Within HISS, YZrB4 [Immm, #71] is found to have a calculated electronic band gap of 0.00 eV.
Within HSE06, Pb3S2Se [C2/c, #15] ((001) plane strained biaxially by -1.6%) is found to have a calculated electronic band gap of 0.57 eV.
YScAl2N4 [P2/m, #10] ((001) plane strained biaxially by +3.6%) was studied in GW (G₀W₀@r²SCAN) (remark: doubtful: the result may have an error that comes from the set-up or the analysis), where its calculated electronic band gap equals 1.61 eV.
Within r²SCAN0, ZrTe2S6 [C2/m, #12] (-3% equibiaxial strain in (001), other strain components zero) is found to have a calculated electronic band gap of 1.98 eV.
Within HSE06, W3NbC4 [Cmm2, #35] is found to have a calculated electronic band gap of 0.00 eV.
Within LDA, Cs2LiInCl6 [Fm-3m] is found to have a calculated electronic band gap of 2.67 eV.
Within DD-RSH-CAM, ordered Mg0.5Cd0.5S [I-42d, #122] is found to have a calculated electronic band gap of 3.96 eV.
In3NAsSb [P3m1] (-0.5% uniaxial strain along [1-100]) was studied in optB86b-vdW, where its calculated electronic band gap equals 0.00 eV.
Within evGW0@PBEsol, Cs2K2Mg4SbAs3 [I4mm, #107] is found to have a calculated electronic band gap of 1.65 eV.
RbMg4SbBi2 [P4/mmm, #123] was studied in HSE06, where its calculated electronic band gap equals 1.28 eV.
Pb3Mg3Se5Te [P3m1, #156] was studied in r²SCAN, where its calculated electronic band gap equals 1.46 eV.
Within optB86b-vdW, Sr2CuO4 [I4/mmm, #139] (pressure: 4 GPa) is found to have a calculated electronic band gap of 0.00 eV.
TiNbF6 [Fm-3m] was studied in PBEsol, where its calculated electronic band gap equals 0.00 eV.
Within DD-r²SCANH, MgV2O6 [C2/m, #12] ((001) plane strained biaxially by +0.8%) (remark: doubtful: this method may have relaxed the cell to another structure than the given one) is found to have a calculated electronic band gap of 5.26 eV.
Within rSCAN, Sn2SiC [P3m1] (+2% uniaxial strain along [0001], other dimensions held) is found to have a calculated electronic band gap of 0.00 eV.
Within r²SCAN+rVV10, Ca2NiPtGa [Imm2] (at 6 GPa) is found to have a calculated electronic band gap of 0.00 eV.
Within mTASK, Li2BeSi [F-43m, #216] is found to have a calculated electronic band gap of 1.40 eV.
Within HISS, BeHgGe2P4 [I-4, #82] is found to have a calculated electronic band gap of 1.92 eV.
Within r²SCAN+rVV10+SOC, In2Al4N3As3 [P3m1, #156] is found to have a calculated electronic band gap of 0.00 eV.
ordered Sc0.5Al0.5N [P-4m2, #115] ((110) plane strained biaxially by +1%) was studied in TASK, where its calculated electronic band gap equals 3.16 eV.
In6PAs5 [C222, #21] was studied in HSE06, where its calculated electronic band gap equals 0.52 eV.
Ir4SbAs3Se4 [R3, #146] was studied in SCAN, where its calculated electronic band gap equals 1.42 eV.
Within HISS+SOC, La2NiPd3As4 [C222, #21] is found to have a calculated electronic band gap of 0.00 eV.
Within PBEsol0, Mg3ZnSe2Te2 [R3m, #160] is found to have a calculated electronic band gap of 2.84 eV.